First-principles data

At the r2SCAN with spin–orbit coupling level, iron tantalum oxide (FeTaO4) (C2/m, #12) shows an orbital magnetic moment of iron with spins along [1 0 −0.89] of 0.014 μB and an orbital magnetic moment of iron with spins along [0.36 0.17 1] of 0.011 μB.
At the r2SCAN+U level, Ag2MnTeO6 (R3, #146) (at 300 K) shows a phonon thermal conductivity (κ_ph) of 2.2 W/(m·K), an isotopically pure κ_ph of 2.2 W/(m·K), a lattice thermal conductivity at a grain size of 100 nm of 1.9 W/(m·K), a lattice heat diffusivity of 0.86 mm²/s, a constant-volume volumetric heat capacity ρc_v of 2.51 MJ/(m³ K) and an anharmonic linewidth/frequency (heat-capacity-weighted, %) of 3.0.
According to DFT-r2SCAN, intermetallic Y8Ru3Au2 (Cmmm, #65) has an EFG V_zz (Au) of -6.19 ×10²¹ V/m², an EFG asymmetry parameter η at the Au site of 0.50, an unsigned quadrupole coupling constant (QCC) of Au of 81.9 MHz and a highest pure quadrupole resonance frequency of gold of 42.6 MHz.
According to r2SCAN+rVV10 and r2SCAN, PdSiSe3 (C2/m, #12) has a polaron mass for holes of 1.3 mₑ.
At the r2SCAN with HSE06 band edges level, Ti on Nb's site in Sc11Nb3O24 (P1) (site 1a at 0.75 0.75 0.75, in the growth that favours it most) shows a formation energy E_f of the defect with charge -1 for a Fermi level at the top of the valence band of 2.22 eV.
At the DD-RSH-CAM level, H_i in ilmenite-type ZnTiO3 (R-3, #148) shows a ΔE_b (classical, nonradiative hole capture, q = 0) of 2.54 eV.
At the r2SCAN with spin–orbit coupling level, AgZn2F5 (Cmcm) shows an equilibrium electron-hole pair density of the undoped crystal at 900 K of 2.7e+15 cm⁻³.
At the HSE06 with spin–orbit coupling level, aluminum selenide (AlSe) (P6_3/mmc, #194) shows a thermoelectric power of the undoped crystal parallel to the c axis at 900 K of 479 uV/K.